Simulation summary

At the harmonic transition-state theory on rev-vdW-DF2 level, CH3C(CH2)C(CH3)CH2O(ads) → CH3C(CH2)C(CH3)CHO(ads) + H(ads) on the Ru(10-15) surface (remark: this method missed its lab check on barriers) shows a log₁₀ of the forward rate constant k_f (s⁻¹) at 200 °C of 6.9, a log₁₀ of the forward rate constant k_f (s⁻¹) at 300 °C of 8.0, a log₁₀ of the forward rate constant k_f (s⁻¹) at 400 °C of 8.8 and a log10 of the reverse rate constant in s⁻¹ at 300 °C, per site at unit coverages of -0.1.
According to r²SCAN on r²SCAN+rVV10 geometries, a C atom (bonded to 2 O and C) of intact adsorbed acetic acid on amorphous Al2O3 with 7.2 OH groups/nm² (coverage 0.90 per nm²) (remark: one small patch, and a learned potential made the glass; the surface is metastable, as it has a lower form; less sure, as electrons probably drifted into a level that the hole pulls down) has a q_Bader(C) with the core hole (hole charge included) of 0.51 e and a screening electrons gained by the adsorbate with the core hole (Bader count, which overstates charge transfer) of 0.22.
According to optB88-vdW//rev-vdW-DF2, TaCl3* → TaCl2* + Cl* on the N-terminated ε-TaN(10-11) surface (remark: this method puts whole depositions too far uphill) has a reaction energy E_rxn, non-interacting separate adsorbates of -0.47 eV.
At the transition-state theory on r²SCAN+rVV10 level, MoO2Cl2 adsorbed on a full inhibitor layer of aniline (bound by aniline → C6H6N* + H*; 1.4 per nm²) on dried amorphous SiO2 with 1.4 × 10¹⁴ free OH/cm² and strained, exposed surface Si (1.45 nm² cell, gas at 10 Pa) (remark: not checked against measurements; one patch of a glass that a learned potential made; the slab has a lower form; with estimated vibrations) shows a log10 of the equilibrium fractional coverage by the intact molecule at 400 °C, ignoring reactions of -8.8.